Simulation summary

Sr2Pt4Zn3Ga [P-4m2, No. 115], neutral Pt antisite on the Zn site (5-fold site), 30-atom cell, from the pure elements
functional: PET-MAD-S 1.6 (machine-learned potential)
formation enthalpy: 0.8 eV

YSc4AlN6 [Pm, No. 6], neutral N vacancy (next to 6 Sc), 24-atom cell, from the pure elements
functional: r2SCAN+D3(BJ)
formation enthalpy: 4.5 eV